First-principles data

* In₄SnC₂Te (P6̄m2, hexagonal): PET-MAD-S 1.6 (machine-learned potential) energy of formation 0.61 eV per atom
* Hg₃Zn₄Te₇ (R3m, rhombohedral), -3% biaxial strain in the (0001) plane: DFT-PBEsol volume 29.6 Å³ per atom